Calculated properties

With DFT (PBEsol), we obtain for CoNiGeSi (P21) (-1.5% biaxial strain in the (100) plane) a V/N of 11.4 Å³ per atom.

With PET-OMAD-S (machine-learned potential), we obtain for Ag1 Hg1 I2 (P3m1) a V/N of 38.4 Å³ per atom.

With WC, we obtain for Ni1 P4 Pb3 (I-42m) (pressurized to 4 GPa) a V/N of 23.9 Å³ per atom.

With PET-OMAD-S (machine-learned potential), we obtain for Li1 O6 Re1 Sr2 (P4/mmm) (P4/mmm configuration, 67% heteroatomic pairs) a V/N of 12.0 Å³ per atom.